LiLuFeH6 (space group F-43m), temperature: 300
functional: Boltzmann equation in PET-MAD, on a structure that the potential relaxed and DFT didn't
direction-averaged lattice thermal conductivity at room temperature from the phonon BTE with a machine-learning interatomic potential: 4.17 W/m·K
largest eigenvalue of the κ_l tensor at room temperature (MLIP + BTE): 4.17 W/m·K
Boltzmann-transport lattice thermal conductivity κ_l along the poorest-conducting direction at room temperature from a machine-learned force field: 4.17 W/m·K
ratio of largest to smallest principal lattice thermal conductivity at room temperature from the phonon Boltzmann equation with a machine-learnt potential: 1.00
MLIP-BTE average κ_lat at room temperature with no isotope scattering: 4.19 W/m·K
average phonon broadening relative to mode frequency at room temperature from the BTE with a machine-learning force field: 3.90 %